Simulation summary

crystal  case  functional  remark  result
hydroxylated MgO(111), with 13.1 bridging OH per nm²  band of the bend of OH bonded to three Mg (the lower in wavenumber of 2 such; 2 modes per cell) at the reacting site after the step O-H* + HfCl4 → O-HfCl3* + HCl, cell covering 0.9 square nanometres  r2SCAN+rVV10  such values missed their lab check in r2SCAN+rVV10; the product may have lower forms; less sure, as it couples to atoms that were held  lowest harmonic frequency in the band 684 1/cm; ν̃_harm of the band's highest-wavenumber component 692 1/cm
bare m-HfO2(-111) surface  etch step *Hf + *OH + HBr(g) → *Hf-Br + H2O(g) (HBr turning OH into H2O; once the site has reacted with 1 HBr), simulation cell with a 1.31 nm² cross-section parallel to the surface  r2SCAN+rVV10  -  r(Hf-Br) at the TS, bond formed 3.01 Å; r(O-H) at the TS, bond formed 1.63 Å; r(Br-H) at the TS, bond broken 1.50 Å; O-Hf distance at the transition state, a bond that the reaction breaks, shorter of two 2.19 Å; O–Hf distance at the saddle point, longer of two bonds broken by the reaction 2.25 Å; lower bound on ν‡, the imaginary frequency at the saddle point 118 1/cm